Calculated properties

Crystal	Space group	System	Theory	Remark	Result
Al<sub>2</sub>Pd<sub>2</sub>Sr	I4/mmm	-	r2SCAN, for the best-conducting or the mean polarisation	above a zero of ε1 at 4.27 eV that is too damped to count	first plasmon energy E<sub>p</sub> (best-conducting or mean polarisation) 12.86 eV
ZrTe2	R-3m	-	r2SCAN+D4, for the best-conducting or the mean polarisation	-	first plasmon energy E<sub>p</sub> (best-conducting or mean polarisation) 0.43 eV
Fe<sub>3</sub>Ho<sub>2</sub>Si<sub>5</sub>	P4/mnc	wavelength: 250, thickness: 10	r2SCAN, for the best-conducting or the mean polarisation	above a zero of ε1 at 0.55 eV that is too damped to count	first plasmon energy E<sub>p</sub> (best-conducting or mean polarisation) 19.02 eV
MgLiO	P-3m1	-	r2SCAN, for the best-conducting or the mean polarisation	-	first plasmon energy E<sub>p</sub> (best-conducting or mean polarisation) 2.87 eV
Al<sub>6</sub>Au<sub>2</sub>Pt	Immm	-	r2SCAN, for the best-conducting or the mean polarisation	-	first plasmon energy E<sub>p</sub> (best-conducting or mean polarisation) 2.58 eV
GaIn<sub>6</sub>	Pbcm	-	r2SCAN, for the best-conducting or the mean polarisation	-	first plasmon energy E<sub>p</sub> (best-conducting or mean polarisation) 11.31 eV
Mg14Ti7O12N9	P3m1	-	r2SCAN, for the best-conducting or the mean polarisation	-	first plasmon energy E<sub>p</sub> (best-conducting or mean polarisation) 1.75 eV
Sn<sub>2</sub>NaAs<sub>2</sub>	R-3m	wavelength: 633, thickness: 10	r2SCAN+rVV10, for the best-conducting or the mean polarisation	-	first plasmon energy E<sub>p</sub> (best-conducting or mean polarisation) 0.64 eV; photon energy for an interband contribution of 1 to the imaginary permittivity (light polarized along the best-conducting direction or polarization-averaged) 0.82 eV